Calculated properties

| crystal | case | method | result |
|---|---|---|---|
| hydroxylated Al2O3(0001) of the α phase, with 15.3 bridging OH groups per nm² | reaction O-H* + (O)2Ti(OiPr)2* → (O)3Ti(OiPr)* + iPrOH (later ligand exchange; following O-H* + Ti(OiPr)4 → O-Ti(OiPr)3* + iPrOH and then O-H* + O-Ti(OiPr)3* → (O)2Ti(OiPr)2* + iPrOH; the grafted Ti is bonded to two O and one OH of the surface), computational cell spanning 1.37 nm^2 | r2SCAN+rVV10 | zero-point correction to the activation barrier (from the start of the path) -0.10 eV; zero-point energy correction to ΔE, products separated -0.04 eV |
| clean InN(11-20) | reaction N2H4(g) → NH2* + NH2* (dissociative adsorption; NH2 goes to the N atom and NH2 to the In atom) at two bonded surface atoms (bare In and bare N), 1.40 nm² cell | r2SCAN+rVV10 | change in activation energy on including ZPE, with the adsorbed state as the initial state -0.07 eV; zero-point energy correction to the transition-state energy relative to the separated reactants -0.02 eV; zero-point energy correction to the adsorption energy before reaction 0.05 eV; difference in zero-point energy between the product and the separated reactants (product minus reactants) 0.01 eV |